{"compound": "CsMg2Zn2As3", "space_group": "Pmmm", "method": "PBEsol+D3(BJ)", "harmonic mean of the directional hole effective masses [m₀]": 0.239}
{"compound": "ordered PtI1.25Br0.75", "space_group": "P1", "method": "MGGAC", "remark": "doubtful", "harmonic mean of the directional hole effective masses [m₀]": 2.591}
{"compound": "Pb6S2Te3Se", "space_group": "Amm2", "method": "DFT (r2SCAN)", "harmonic mean of the directional hole effective masses [m₀]": 0.151}
{"compound": "PbMg2CdTeSSe2", "space_group": "P1", "method": "EV93", "harmonic mean of the directional hole effective masses [m₀]": 0.718}
{"compound": "CdZn3Se3Te", "space_group": "R3m", "method": "DFT (r2SCAN)", "harmonic mean of the directional hole effective masses [m₀]": 0.275}
{"compound": "SrMgTe2", "space_group": "R-3m", "method": "DFT (r2SCAN)", "harmonic mean of the directional hole effective masses [m₀]": 0.345}
{"compound": "Sc3AsS2Se4", "space_group": "Cm", "method": "rVV10", "remark": "doubtful", "harmonic mean of the directional hole effective masses [m₀]": 0.668}
{"compound": "Cs3RbCu2As2", "space_group": "Pm", "method": "vdW-DF2", "harmonic mean of the directional hole effective masses [m₀]": 1.131}
{"compound": "Zn2SnSiO6", "space_group": "R3", "method": "r2SCAN+D3(BJ)-ATM", "harmonic mean of the directional hole effective masses [m₀]": 2.436}
{"compound": "AlIn3Si2S2", "space_group": "C2", "method": "DFT (PBEsol)", "harmonic mean of the directional hole effective masses [m₀]": 0.484, "modulus of rigidity (Hill average) [GPa]": 24.34, "aggregate Young's modulus Y (VRH) [GPa]": 63.82, "highest phonon frequency at q = 0 for the cell used in the calculation [1/cm]": 431.4, "excess enthalpy over a mechanical mixture of I-42d Al2SiS and I-42d In2SiS [meV per atom]": -7.518, "Poisson's ratio (Voigt–Reuss–Hill average)": 0.311}
{"compound": "HgRh2O4", "space_group": "Fd-3m", "method": "r2SCAN+D3(BJ)-ATM", "harmonic mean of the directional hole effective masses [m₀]": 1.288}
{"compound": "LaInS2", "space_group": "R-3m", "method": "optB88-vdW", "harmonic mean of the directional hole effective masses [m₀]": 0.344, "modulus of rigidity (Hill average) [GPa]": 21.06, "aggregate Young's modulus Y (VRH) [GPa]": 54.13, "C11 [GPa]": 75.26, "C12 [GPa]": 25.16}